Relaxed structures from a DFT study of Ta on W's site in free-standing monolayer WS2 (2H) under 4% biaxial tension

They can include metastable forms and reference structures, such as a clean host or a free molecule. Learned potentials proposed many of the starting structures, and made any amorphous part.

A slab (S72TaW35, charge +2, net moment 1 μB), relaxed in r2SCAN+rVV10:
108
Lattice="19.7807 0 0 -9.8903 17.1306 0 0 0 19" pbc="T T F"
S 3.299 1.904 7.986
S 6.596 1.902 7.982
S 9.891 1.905 7.982
S 13.186 1.902 7.981
S 16.484 1.904 7.985
S 0.001 1.961 7.98
S -1.652 4.788 7.98
S 1.654 4.787 7.981
S 4.946 4.76 7.982
S 8.242 4.758 7.983
S 11.54 4.758 7.983
S 14.837 4.76 7.981
S -3.298 7.621 7.98
S 0.001 7.626 7.98
S 3.299 7.621 7.98
S 6.596 7.612 7.983
S 9.891 7.613 7.983
S 13.187 7.612 7.982
S -4.939 10.463 7.98
S -1.646 10.469 7.981
S 1.648 10.469 7.981
S 4.94 10.463 7.979
S 8.241 10.467 7.981
S 11.541 10.467 7.981
S -6.57 13.305 7.98
S -3.285 13.317 7.98
S 0.001 13.322 7.981
S 3.286 13.317 7.979
S 6.572 13.305 7.98
S 9.891 13.322 7.985
S -8.191 16.149 7.98
S -4.917 16.168 7.98
S -1.64 16.176 7.98
S 1.641 16.176 7.979
S 4.918 16.168 7.979
S 8.193 16.15 7.98
Ta 0.002 -0.001 9.498
W 9.891 0.001 9.5
W -1.654 2.889 9.499
W 1.656 2.887 9.499
W 4.946 2.855 9.5
W 8.243 2.855 9.501
W 11.54 2.855 9.5
W 14.837 2.855 9.499
W -3.301 5.723 9.5
W 0.001 5.729 9.5
W 3.303 5.723 9.5
W 6.595 5.71 9.501
W 9.891 5.71 9.501
W 13.187 5.709 9.5
W -4.946 8.564 9.5
W -1.649 8.57 9.5
W 1.65 8.57 9.501
W 4.947 8.564 9.501
W 8.243 8.564 9.5
W 11.539 8.564 9.5
W -6.584 11.409 9.5
W -3.292 11.417 9.5
W 0.001 11.42 9.5
W 3.294 11.417 9.5
W 6.585 11.409 9.5
W 9.891 11.42 9.5
W -8.216 14.252 9.499
W -4.928 14.266 9.5
W -1.643 14.274 9.5
W 1.644 14.274 9.5
W 4.929 14.265 9.499
W 8.218 14.253 9.498
W -6.561 17.12 9.499
W -3.282 17.128 9.5
W 3.284 17.128 9.499
W 6.562 17.119 9.498
S 3.298 1.903 11.013
S 6.595 1.902 11.019
S 9.891 1.905 11.018
S 13.187 1.902 11.018
S 16.484 1.903 11.012
S 0 1.96 11.016
S -1.652 4.787 11.019
S 1.653 4.786 11.019
S 4.945 4.76 11.019
S 8.242 4.758 11.018
S 11.54 4.758 11.018
S 14.837 4.759 11.019
S -3.298 7.62 11.021
S 0.001 7.626 11.021
S 3.299 7.621 11.021
S 6.596 7.613 11.019
S 9.891 7.614 11.018
S 13.187 7.612 11.019
S -4.939 10.463 11.021
S -1.646 10.469 11.02
S 1.648 10.469 11.02
S 4.941 10.464 11.021
S 8.241 10.468 11.018
S 11.541 10.468 11.018
S -6.571 13.306 11.019
S -3.285 13.317 11.021
S 0.001 13.322 11.02
S 3.287 13.317 11.02
S 6.572 13.306 11.018
S 9.891 13.322 11.012
S -8.191 16.149 11.017
S -4.918 16.168 11.019
S -1.64 16.177 11.021
S 1.642 16.177 11.02
S 4.919 16.168 11.018
S 8.193 16.15 11.016

A slab (S72TaW35, charge +1), relaxed in r2SCAN+rVV10:
108
Lattice="19.7807 0 0 -9.8903 17.1306 0 0 0 19" pbc="T T F"
S 0.002 1.95 7.978
S 3.301 1.906 7.988
S 6.598 1.903 7.98
S 9.891 1.903 7.977
S 13.185 1.904 7.979
S 16.483 1.906 7.986
S -1.652 4.78 7.983
S 1.654 4.779 7.984
S 4.947 4.762 7.981
S 8.243 4.759 7.978
S 11.539 4.759 7.977
S 14.835 4.762 7.98
S -3.296 7.622 7.977
S 0.001 7.624 7.978
S 3.297 7.621 7.978
S 6.593 7.614 7.978
S 9.891 7.613 7.977
S 13.188 7.614 7.977
S -4.937 10.464 7.975
S -1.645 10.47 7.975
S 1.647 10.47 7.975
S 4.939 10.464 7.976
S 8.24 10.466 7.98
S 11.541 10.466 7.98
S -6.577 13.31 7.981
S -3.286 13.318 7.976
S 0.001 13.32 7.974
S 3.289 13.318 7.976
S 6.579 13.309 7.982
S 9.891 13.32 7.986
S -8.2 16.156 7.977
S -4.923 16.173 7.982
S -1.64 16.175 7.975
S 1.643 16.175 7.975
S 4.926 16.173 7.981
S 8.205 16.157 7.977
Ta 0.003 0 9.503
W -1.654 2.88 9.5
W 1.657 2.88 9.502
W 4.947 2.856 9.5
W 8.245 2.855 9.497
W 11.538 2.855 9.496
W 14.836 2.855 9.498
W -3.3 5.724 9.498
W 0.001 5.727 9.5
W 3.301 5.724 9.5
W 6.595 5.712 9.498
W 9.891 5.71 9.497
W 13.187 5.712 9.497
W -4.942 8.567 9.497
W -1.647 8.572 9.498
W 1.648 8.572 9.498
W 4.943 8.567 9.498
W 8.242 8.564 9.497
W 11.54 8.564 9.497
W -6.583 11.41 9.497
W -3.29 11.417 9.496
W 0.001 11.42 9.496
W 3.292 11.418 9.497
W 6.585 11.411 9.498
W 9.891 11.42 9.498
W -8.222 14.257 9.499
W -4.93 14.267 9.497
W -1.641 14.271 9.496
W 1.644 14.272 9.496
W 4.932 14.268 9.497
W 8.226 14.258 9.499
W -6.567 17.124 9.501
W -3.281 17.127 9.497
W 0.001 17.128 9.496
W 3.285 17.128 9.496
W 6.57 17.125 9.499
S 3.303 1.906 11.014
S 6.6 1.903 11.016
S 9.892 1.903 11.016
S 13.184 1.903 11.014
S 16.48 1.905 11.012
S 0 1.951 11.026
S -1.653 4.781 11.017
S 1.654 4.781 11.017
S 4.948 4.763 11.017
S 8.244 4.759 11.017
S 11.539 4.759 11.016
S 14.834 4.762 11.016
S -3.297 7.623 11.019
S 0 7.626 11.02
S 3.298 7.623 11.02
S 6.594 7.614 11.017
S 9.891 7.613 11.017
S 13.188 7.614 11.016
S -4.937 10.464 11.018
S -1.645 10.471 11.018
S 1.647 10.471 11.019
S 4.939 10.465 11.019
S 8.24 10.465 11.016
S 11.542 10.465 11.015
S -6.575 13.308 11.015
S -3.285 13.318 11.017
S 0.001 13.321 11.018
S 3.288 13.318 11.017
S 6.578 13.309 11.015
S 9.891 13.319 11.013
S -8.198 16.154 11.025
S -4.921 16.171 11.015
S -1.639 16.174 11.017
S 1.642 16.175 11.017
S 4.924 16.173 11.014
S 8.202 16.156 11.024

A slab (S72TaW35, charge +1, net moment 2 μB), relaxed in r2SCAN+rVV10:
108
Lattice="19.7807 0 0 -9.8903 17.1306 0 0 0 19" pbc="T T F"
S 3.298 1.904 7.984
S 6.594 1.902 7.981
S 9.89 1.905 7.982
S 13.186 1.902 7.98
S 16.483 1.904 7.984
S 0 1.96 7.978
S -1.653 4.786 7.978
S 1.652 4.785 7.979
S 4.944 4.76 7.981
S 8.241 4.758 7.983
S 11.539 4.758 7.982
S 14.836 4.76 7.98
S -3.298 7.62 7.979
S 0 7.625 7.979
S 3.298 7.62 7.979
S 6.595 7.613 7.982
S 9.89 7.614 7.982
S 13.186 7.613 7.982
S -4.94 10.464 7.979
S -1.647 10.469 7.98
S 1.647 10.469 7.98
S 4.94 10.464 7.979
S 8.24 10.468 7.981
S 11.54 10.468 7.981
S -6.572 13.307 7.978
S -3.287 13.318 7.979
S 0 13.322 7.98
S 3.286 13.318 7.978
S 6.573 13.307 7.978
S 9.891 13.322 7.983
S -8.192 16.15 7.977
S -4.92 16.169 7.979
S -1.642 16.177 7.979
S 1.641 16.177 7.979
S 4.919 16.169 7.977
S 8.193 16.151 7.977
Ta 0.001 -0.001 9.499
W 9.89 0.001 9.501
W -1.656 2.888 9.5
W 1.656 2.886 9.5
W 4.945 2.855 9.501
W 8.242 2.856 9.501
W 11.539 2.856 9.501
W 14.835 2.855 9.5
W -3.301 5.722 9.5
W 0 5.728 9.501
W 3.3 5.722 9.501
W 6.594 5.71 9.501
W 9.89 5.71 9.501
W 13.187 5.709 9.501
W -4.947 8.564 9.501
W -1.65 8.569 9.501
W 1.65 8.569 9.501
W 4.946 8.565 9.501
W 8.243 8.565 9.501
W 11.538 8.565 9.501
W -6.585 11.411 9.5
W -3.294 11.417 9.501
W 0 11.42 9.501
W 3.294 11.417 9.501
W 6.585 11.411 9.5
W 9.89 11.42 9.5
W -8.218 14.252 9.5
W -4.93 14.267 9.5
W -1.644 14.274 9.501
W 1.644 14.274 9.5
W 4.93 14.266 9.499
W 8.219 14.253 9.499
W -6.562 17.122 9.5
W -3.285 17.128 9.501
W 3.284 17.128 9.5
W 6.562 17.121 9.499
S 3.298 1.903 11.017
S 6.594 1.902 11.021
S 9.891 1.905 11.02
S 13.187 1.902 11.02
S 16.483 1.903 11.015
S -0.001 1.96 11.021
S -1.653 4.785 11.022
S 1.652 4.784 11.022
S 4.944 4.759 11.021
S 8.241 4.758 11.02
S 11.539 4.758 11.019
S 14.836 4.759 11.02
S -3.299 7.62 11.022
S 0 7.625 11.023
S 3.298 7.62 11.023
S 6.595 7.613 11.02
S 9.89 7.614 11.02
S 13.186 7.612 11.02
S -4.941 10.464 11.022
S -1.647 10.469 11.022
S 1.647 10.469 11.021
S 4.94 10.464 11.022
S 8.24 10.469 11.02
S 11.54 10.469 11.02
S -6.573 13.307 11.022
S -3.288 13.318 11.022
S 0 13.323 11.021
S 3.287 13.318 11.022
S 6.573 13.307 11.021
S 9.89 13.323 11.016
S -8.193 16.15 11.021
S -4.921 16.169 11.022
S -1.642 16.177 11.022
S 1.642 16.177 11.022
S 4.92 16.169 11.021
S 8.193 16.151 11.021

A slab (S72TaW35, net moment 1 μB), relaxed in r2SCAN+rVV10:
108
Lattice="19.7807 0 0 -9.8903 17.1306 0 0 0 19" pbc="T T F"
S 0.002 1.949 7.973
S 3.302 1.906 7.985
S 6.598 1.903 7.98
S 9.891 1.903 7.977
S 13.185 1.903 7.978
S 16.482 1.906 7.983
S -1.652 4.778 7.98
S 1.654 4.778 7.981
S 4.947 4.761 7.981
S 8.243 4.759 7.978
S 11.539 4.759 7.977
S 14.836 4.762 7.979
S -3.296 7.621 7.976
S 0.001 7.623 7.977
S 3.297 7.62 7.977
S 6.594 7.613 7.979
S 9.891 7.613 7.978
S 13.188 7.614 7.978
S -4.938 10.465 7.976
S -1.645 10.47 7.976
S 1.647 10.469 7.975
S 4.94 10.465 7.976
S 8.241 10.466 7.979
S 11.542 10.466 7.98
S -6.578 13.311 7.98
S -3.288 13.319 7.977
S 0.001 13.321 7.975
S 3.289 13.319 7.975
S 6.58 13.31 7.978
S 9.892 13.319 7.983
S -8.201 16.156 7.973
S -4.925 16.173 7.98
S -1.642 16.175 7.976
S 1.643 16.175 7.975
S 4.927 16.173 7.978
S 8.204 16.156 7.971
Ta 0.001 0 9.501
W -1.655 2.879 9.5
W 1.658 2.878 9.501
W 4.947 2.856 9.501
W 8.245 2.855 9.499
W 11.538 2.855 9.498
W 14.835 2.856 9.498
W -3.299 5.723 9.499
W 0.001 5.725 9.5
W 3.3 5.723 9.501
W 6.595 5.711 9.5
W 9.891 5.71 9.499
W 13.187 5.712 9.498
W -4.942 8.567 9.499
W -1.647 8.571 9.499
W 1.649 8.571 9.499
W 4.944 8.567 9.499
W 8.242 8.564 9.499
W 11.54 8.564 9.499
W -6.583 11.412 9.499
W -3.291 11.418 9.498
W 0.001 11.42 9.498
W 3.292 11.418 9.498
W 6.585 11.412 9.498
W 9.891 11.419 9.499
W -8.225 14.257 9.5
W -4.932 14.268 9.499
W -1.642 14.272 9.498
W 1.644 14.272 9.497
W 4.934 14.268 9.497
W 8.227 14.257 9.499
W -6.568 17.126 9.501
W -3.284 17.126 9.5
W 0.001 17.128 9.498
W 3.286 17.127 9.497
W 6.57 17.126 9.498
S 0 1.949 11.028
S 3.302 1.906 11.017
S 6.599 1.902 11.02
S 9.892 1.903 11.019
S 13.185 1.902 11.017
S 16.481 1.905 11.014
S -1.653 4.778 11.019
S 1.653 4.779 11.02
S 4.947 4.762 11.02
S 8.244 4.759 11.02
S 11.539 4.758 11.019
S 14.835 4.762 11.018
S -3.296 7.621 11.021
S 0.001 7.624 11.022
S 3.297 7.622 11.022
S 6.594 7.614 11.02
S 9.891 7.613 11.02
S 13.188 7.614 11.02
S -4.938 10.465 11.021
S -1.645 10.47 11.021
S 1.647 10.471 11.021
S 4.939 10.466 11.021
S 8.24 10.466 11.018
S 11.542 10.466 11.018
S -6.577 13.31 11.019
S -3.287 13.319 11.021
S 0.002 13.321 11.021
S 3.289 13.319 11.019
S 6.579 13.31 11.018
S 9.891 13.319 11.016
S -8.201 16.155 11.029
S -4.925 16.173 11.02
S -1.64 16.175 11.021
S 1.643 16.175 11.02
S 4.926 16.173 11.017
S 8.203 16.155 11.027

A slab (S72TaW35, charge +1), relaxed in HSE06:
108
Lattice="19.7116 0 0 -9.8558 17.0708 0 0 0 19" pbc="T T F"
S 0.002 1.95 7.991
S 3.289 1.899 8.003
S 6.573 1.897 7.989
S 9.854 1.898 7.979
S 13.137 1.897 7.98
S 16.425 1.9 7.993
S 4.929 4.745 7.992
S 8.212 4.743 7.984
S 11.497 4.743 7.98
S 14.783 4.747 7.984
S -1.646 4.767 7.992
S 1.649 4.765 7.996
S -3.285 7.596 7.981
S 0.001 7.598 7.984
S 3.286 7.594 7.985
S 6.57 7.586 7.985
S 9.855 7.586 7.982
S 13.141 7.588 7.981
S -4.92 10.427 7.98
S -1.639 10.432 7.978
S 1.64 10.431 7.979
S 4.921 10.425 7.98
S 8.211 10.428 7.986
S 11.501 10.429 7.986
S -6.552 13.261 7.991
S -3.275 13.271 7.981
S 0 13.273 7.976
S 3.275 13.269 7.977
S 6.554 13.259 7.986
S 9.857 13.273 7.996
S -8.166 16.097 7.991
S -4.905 16.116 7.992
S -1.636 16.119 7.979
S 1.634 16.118 7.975
S 4.905 16.115 7.983
S 8.171 16.097 7.986
Ta 0.001 0 9.508
W 4.93 2.846 9.507
W 8.216 2.846 9.498
W 11.497 2.846 9.493
W 14.783 2.846 9.496
W -1.651 2.875 9.505
W 1.651 2.874 9.51
W -3.29 5.706 9.499
W 0 5.71 9.504
W 3.29 5.705 9.506
W 6.572 5.692 9.502
W 9.856 5.69 9.496
W 13.14 5.692 9.495
W -4.925 8.537 9.497
W -1.642 8.543 9.498
W 1.642 8.543 9.5
W 4.926 8.536 9.5
W 8.212 8.533 9.498
W 11.499 8.533 9.497
W -6.559 11.368 9.499
W -3.278 11.377 9.496
W 0.001 11.38 9.494
W 3.279 11.377 9.495
W 6.56 11.368 9.498
W 9.856 11.379 9.5
W -8.192 14.204 9.505
W -4.91 14.216 9.501
W -1.635 14.221 9.495
W 1.637 14.221 9.492
W 4.911 14.216 9.495
W 8.192 14.204 9.501
W -6.54 17.063 9.508
W -3.268 17.067 9.501
W 0.001 17.068 9.493
W 3.27 17.068 9.493
W 6.541 17.063 9.499
S 3.292 1.899 11.016
S 6.58 1.896 11.015
S 9.859 1.896 11.01
S 13.135 1.896 11.007
S 16.418 1.899 11.007
S -0.003 1.95 11.025
S 4.933 4.748 11.018
S 8.217 4.742 11.014
S 11.498 4.742 11.01
S 14.78 4.747 11.01
S -1.651 4.769 11.015
S 1.648 4.77 11.019
S -3.286 7.598 11.015
S -0.001 7.603 11.017
S 3.286 7.599 11.018
S 6.571 7.588 11.015
S 9.857 7.585 11.012
S 13.141 7.586 11.011
S -4.918 10.426 11.014
S -1.638 10.435 11.013
S 1.64 10.436 11.013
S 4.919 10.428 11.014
S 8.21 10.427 11.012
S 11.502 10.426 11.012
S -6.549 13.257 11.013
S -3.27 13.269 11.013
S 0.002 13.274 11.01
S 3.273 13.271 11.01
S 6.549 13.259 11.009
S 9.854 13.27 11.009
S -8.166 16.094 11.024
S -4.899 16.112 11.015
S -1.63 16.117 11.013
S 1.635 16.117 11.009
S 4.9 16.114 11.006
S 8.164 16.095 11.02

A slab (S72TaW35, net moment 1 μB), relaxed in HSE06:
108
Lattice="19.7116 0 0 -9.8558 17.0708 0 0 0 19" pbc="T T F"
S 0.001 1.95 7.98
S 3.291 1.9 7.993
S 6.575 1.897 7.986
S 9.855 1.897 7.981
S 13.137 1.897 7.981
S 16.423 1.9 7.987
S 4.93 4.745 7.987
S 8.213 4.742 7.984
S 11.497 4.743 7.981
S 14.782 4.747 7.982
S -1.647 4.766 7.985
S 1.648 4.765 7.987
S -3.285 7.596 7.981
S 0 7.598 7.982
S 3.286 7.594 7.982
S 6.571 7.586 7.984
S 9.856 7.586 7.983
S 13.141 7.587 7.982
S -4.921 10.428 7.981
S -1.64 10.433 7.98
S 1.64 10.432 7.98
S 4.921 10.426 7.98
S 8.211 10.428 7.984
S 11.501 10.428 7.985
S -6.552 13.261 7.986
S -3.275 13.271 7.981
S -0.001 13.274 7.978
S 3.275 13.27 7.978
S 6.553 13.26 7.982
S 9.857 13.271 7.99
S -8.166 16.096 7.981
S -4.905 16.115 7.987
S -1.636 16.119 7.98
S 1.634 16.119 7.977
S 4.905 16.115 7.981
S 8.169 16.096 7.977
Ta 0 0 9.501
W 4.931 2.846 9.503
W 8.216 2.846 9.5
W 11.497 2.846 9.497
W 14.782 2.847 9.496
W -1.652 2.874 9.499
W 1.652 2.873 9.503
W -3.289 5.705 9.499
W 0 5.708 9.501
W 3.289 5.704 9.502
W 6.572 5.692 9.501
W 9.856 5.69 9.499
W 13.14 5.692 9.498
W -4.926 8.536 9.499
W -1.642 8.542 9.499
W 1.642 8.542 9.5
W 4.926 8.536 9.5
W 8.213 8.533 9.5
W 11.499 8.533 9.499
W -6.56 11.37 9.5
W -3.279 11.377 9.499
W 0 11.38 9.498
W 3.28 11.377 9.497
W 6.56 11.37 9.498
W 9.856 11.378 9.5
W -8.193 14.203 9.501
W -4.912 14.217 9.501
W -1.636 14.222 9.498
W 1.637 14.222 9.496
W 4.913 14.217 9.496
W 8.193 14.203 9.498
W -6.541 17.065 9.503
W -3.27 17.067 9.501
W 0 17.069 9.497
W 3.271 17.067 9.495
W 6.541 17.065 9.497
S -0.002 1.949 11.022
S 3.291 1.899 11.013
S 6.577 1.896 11.016
S 9.858 1.896 11.015
S 13.137 1.896 11.011
S 16.42 1.899 11.007
S 4.93 4.746 11.017
S 8.215 4.742 11.017
S 11.498 4.742 11.015
S 14.782 4.745 11.013
S -1.649 4.766 11.015
S 1.647 4.766 11.017
S -3.286 7.596 11.017
S 0 7.6 11.018
S 3.286 7.596 11.019
S 6.571 7.587 11.017
S 9.856 7.586 11.016
S 13.141 7.586 11.015
S -4.92 10.427 11.018
S -1.639 10.434 11.017
S 1.64 10.434 11.017
S 4.92 10.428 11.017
S 8.21 10.429 11.014
S 11.501 10.428 11.015
S -6.552 13.26 11.015
S -3.274 13.271 11.017
S 0.001 13.274 11.016
S 3.275 13.272 11.014
S 6.551 13.261 11.012
S 9.855 13.271 11.01
S -8.168 16.095 11.023
S -4.903 16.114 11.016
S -1.633 16.118 11.017
S 1.636 16.118 11.014
S 4.904 16.115 11.011
S 8.166 16.096 11.019

A slab (S72TaW35, charge -1), relaxed in r2SCAN+rVV10:
108
Lattice="19.7807 0 0 -9.8903 17.1306 0 0 0 19" pbc="T T F"
S 0.001 1.944 7.964
S 3.301 1.905 7.98
S 6.596 1.902 7.979
S 9.891 1.902 7.979
S 13.186 1.902 7.98
S 16.481 1.905 7.981
S -1.652 4.771 7.977
S 1.652 4.771 7.977
S 4.945 4.761 7.979
S 8.242 4.758 7.979
S 11.539 4.758 7.979
S 14.836 4.76 7.98
S -3.296 7.619 7.977
S 0 7.619 7.978
S 3.296 7.618 7.978
S 6.593 7.614 7.979
S 9.89 7.613 7.979
S 13.188 7.614 7.979
S -4.94 10.466 7.977
S -1.646 10.469 7.977
S 1.647 10.469 7.978
S 4.94 10.467 7.978
S 8.24 10.468 7.98
S 11.541 10.468 7.98
S -6.584 13.314 7.978
S -3.292 13.321 7.978
S 0 13.321 7.978
S 3.293 13.321 7.979
S 6.584 13.314 7.978
S 9.891 13.32 7.98
S -8.207 16.158 7.965
S -4.932 16.175 7.977
S -1.644 16.175 7.977
S 1.645 16.175 7.978
S 4.933 16.175 7.978
S 8.207 16.158 7.966
Ta 0.001 0 9.5
W 3.317 -0.001 9.5
W 16.464 -0.001 9.501
W -1.657 2.872 9.5
W 1.659 2.872 9.5
W 4.947 2.856 9.5
W 8.243 2.854 9.5
W 11.539 2.854 9.501
W 14.835 2.856 9.5
W -3.297 5.719 9.5
W 0 5.718 9.5
W 3.297 5.719 9.5
W 6.593 5.711 9.5
W 9.891 5.71 9.501
W 13.187 5.711 9.5
W -4.943 8.566 9.5
W -1.648 8.569 9.5
W 1.648 8.569 9.5
W 4.943 8.566 9.501
W 8.241 8.565 9.501
W 11.539 8.565 9.501
W -6.585 11.415 9.5
W -3.293 11.418 9.5
W 0 11.42 9.501
W 3.293 11.418 9.501
W 6.585 11.415 9.501
W 9.89 11.419 9.501
W -8.231 14.258 9.5
W -4.938 14.271 9.5
W -1.645 14.273 9.5
W 1.645 14.273 9.501
W 4.938 14.271 9.501
W 8.232 14.258 9.501
W -3.288 17.126 9.5
W 0 17.128 9.501
W 3.289 17.126 9.501
S 0.001 1.944 11.035
S 3.3 1.905 11.019
S 6.596 1.902 11.021
S 9.891 1.902 11.022
S 13.186 1.902 11.021
S 16.482 1.905 11.02
S -1.651 4.771 11.023
S 1.652 4.771 11.023
S 4.945 4.76 11.021
S 8.242 4.758 11.022
S 11.539 4.758 11.022
S 14.836 4.761 11.021
S -3.296 7.619 11.023
S 0 7.619 11.023
S 3.296 7.618 11.023
S 6.593 7.614 11.022
S 9.89 7.613 11.022
S 13.188 7.614 11.022
S -4.94 10.466 11.023
S -1.646 10.469 11.023
S 1.647 10.469 11.023
S 4.94 10.466 11.024
S 8.24 10.468 11.021
S 11.541 10.468 11.021
S -6.584 13.314 11.023
S -3.292 13.321 11.023
S 0 13.321 11.024
S 3.292 13.321 11.023
S 6.585 13.314 11.024
S 9.891 13.32 11.021
S -8.206 16.158 11.035
S -4.933 16.175 11.023
S -1.644 16.175 11.023
S 1.644 16.175 11.024
S 4.933 16.175 11.024
S 8.208 16.158 11.036

A slab (S72TaW35, charge -1), relaxed in HSE06:
108
Lattice="19.7116 0 0 -9.8558 17.0708 0 0 0 19" pbc="T T F"
S 0 1.94 7.969
S 3.29 1.899 7.985
S 6.574 1.896 7.984
S 9.856 1.896 7.983
S 13.139 1.895 7.984
S 16.422 1.899 7.985
S 4.928 4.744 7.983
S 8.214 4.742 7.983
S 11.498 4.742 7.983
S 14.783 4.745 7.984
S -1.646 4.755 7.982
S 1.646 4.755 7.982
S -3.285 7.592 7.981
S 0 7.592 7.982
S 3.285 7.592 7.981
S 6.57 7.587 7.983
S 9.856 7.587 7.983
S 13.142 7.587 7.983
S -4.923 10.43 7.981
S -1.641 10.433 7.981
S 1.641 10.433 7.981
S 4.923 10.43 7.981
S 8.211 10.43 7.984
S 11.5 10.43 7.984
S -6.561 13.267 7.982
S -3.281 13.274 7.982
S 0 13.275 7.981
S 3.281 13.275 7.982
S 6.561 13.267 7.982
S 9.857 13.272 7.985
S -8.175 16.101 7.969
S -4.914 16.119 7.982
S -1.638 16.119 7.981
S 1.638 16.119 7.981
S 4.915 16.119 7.981
S 8.176 16.1 7.969
Ta 0 0 9.5
W 3.308 0 9.5
W 16.404 0 9.5
W 4.931 2.846 9.5
W 8.215 2.845 9.499
W 11.498 2.845 9.499
W 14.781 2.847 9.499
W -1.654 2.864 9.5
W 1.655 2.864 9.5
W -3.286 5.7 9.499
W 0 5.699 9.5
W 3.286 5.7 9.499
W 6.571 5.691 9.499
W 9.856 5.69 9.499
W 13.141 5.691 9.499
W -4.926 8.536 9.499
W -1.642 8.539 9.499
W 1.642 8.539 9.499
W 4.926 8.536 9.499
W 8.212 8.534 9.499
W 11.499 8.534 9.499
W -6.563 11.375 9.499
W -3.281 11.378 9.499
W 0 11.38 9.499
W 3.282 11.379 9.499
W 6.562 11.375 9.499
W 9.856 11.377 9.5
W -8.202 14.206 9.5
W -4.92 14.221 9.499
W -1.639 14.223 9.499
W 1.639 14.223 9.499
W 4.92 14.221 9.499
W 8.203 14.205 9.5
W -3.276 17.067 9.499
W 0 17.068 9.499
W 3.277 17.066 9.499
S 0 1.94 11.031
S 3.29 1.899 11.014
S 6.574 1.896 11.015
S 9.856 1.896 11.016
S 13.139 1.896 11.015
S 16.422 1.899 11.014
S 4.928 4.745 11.015
S 8.213 4.742 11.015
S 11.498 4.742 11.016
S 14.783 4.745 11.015
S -1.646 4.755 11.017
S 1.646 4.755 11.018
S -3.285 7.592 11.017
S 0 7.592 11.017
S 3.285 7.592 11.017
S 6.57 7.587 11.015
S 9.856 7.587 11.016
S 13.142 7.587 11.016
S -4.923 10.43 11.017
S -1.641 10.433 11.017
S 1.641 10.433 11.017
S 4.923 10.43 11.017
S 8.211 10.43 11.015
S 11.501 10.43 11.015
S -6.56 13.267 11.018
S -3.28 13.274 11.016
S 0 13.275 11.017
S 3.281 13.274 11.016
S 6.561 13.267 11.017
S 9.856 13.272 11.014
S -8.175 16.1 11.031
S -4.914 16.119 11.018
S -1.638 16.119 11.017
S 1.638 16.119 11.017
S 4.914 16.119 11.018
S 8.175 16.1 11.031

A slab (S72TaW35, charge -2, net moment 1 μB), relaxed in r2SCAN+rVV10:
108
Lattice="19.7807 0 0 -9.8903 17.1306 0 0 0 19" pbc="T T F"
S 0.002 1.943 7.967
S 3.301 1.905 7.982
S 6.595 1.902 7.982
S 9.891 1.902 7.981
S 13.188 1.902 7.981
S 16.482 1.905 7.981
S -1.65 4.77 7.979
S 1.652 4.77 7.98
S 4.945 4.759 7.982
S 8.243 4.758 7.981
S 11.539 4.759 7.981
S 14.837 4.759 7.981
S -3.296 7.618 7.979
S 0.001 7.617 7.981
S 3.297 7.618 7.98
S 6.593 7.614 7.982
S 9.891 7.613 7.981
S 13.188 7.614 7.981
S -4.941 10.466 7.979
S -1.646 10.469 7.98
S 1.647 10.469 7.98
S 4.942 10.466 7.979
S 8.241 10.469 7.982
S 11.541 10.469 7.982
S -6.584 13.315 7.979
S -3.293 13.322 7.981
S 0.001 13.321 7.979
S 3.295 13.322 7.98
S 6.586 13.315 7.979
S 9.892 13.32 7.981
S -8.207 16.159 7.967
S -4.933 16.175 7.979
S -1.644 16.176 7.979
S 1.645 16.176 7.979
S 4.935 16.175 7.979
S 8.209 16.159 7.967
Ta 0.001 0 9.5
W 3.317 0 9.5
W 16.466 0.001 9.499
W -1.658 2.871 9.499
W 1.66 2.871 9.5
W 4.946 2.854 9.5
W 8.243 2.855 9.5
W 11.54 2.855 9.499
W 14.838 2.854 9.499
W -3.295 5.718 9.499
W 0.001 5.716 9.5
W 3.296 5.718 9.5
W 6.594 5.71 9.5
W 9.891 5.71 9.5
W 13.188 5.71 9.499
W -4.943 8.566 9.499
W -1.648 8.568 9.499
W 1.649 8.568 9.5
W 4.943 8.566 9.5
W 8.242 8.565 9.5
W 11.539 8.565 9.5
W -6.585 11.417 9.5
W -3.294 11.418 9.499
W 0.001 11.42 9.499
W 3.295 11.418 9.499
W 6.586 11.417 9.5
W 9.891 11.421 9.5
W -8.232 14.258 9.5
W -4.939 14.272 9.5
W -1.645 14.274 9.499
W 1.646 14.274 9.499
W 4.941 14.272 9.499
W 8.234 14.257 9.5
W -3.289 17.125 9.5
W 0.001 17.128 9.499
W 3.291 17.125 9.499
S 0.001 1.943 11.033
S 3.301 1.905 11.019
S 6.596 1.902 11.017
S 9.892 1.902 11.017
S 13.188 1.902 11.017
S 16.482 1.905 11.018
S -1.651 4.77 11.02
S 1.652 4.77 11.02
S 4.945 4.759 11.018
S 8.243 4.758 11.018
S 11.539 4.758 11.018
S 14.837 4.759 11.017
S -3.296 7.618 11.019
S 0.001 7.617 11.019
S 3.297 7.618 11.02
S 6.593 7.614 11.018
S 9.891 7.613 11.018
S 13.189 7.614 11.018
S -4.94 10.466 11.02
S -1.646 10.469 11.019
S 1.647 10.469 11.019
S 4.942 10.466 11.02
S 8.241 10.469 11.018
S 11.541 10.468 11.017
S -6.584 13.315 11.021
S -3.293 13.321 11.018
S 0.001 13.321 11.019
S 3.294 13.322 11.018
S 6.585 13.315 11.02
S 9.891 13.32 11.019
S -8.207 16.159 11.033
S -4.933 16.175 11.021
S -1.643 16.176 11.02
S 1.645 16.176 11.019
S 4.935 16.175 11.02
S 8.209 16.159 11.033
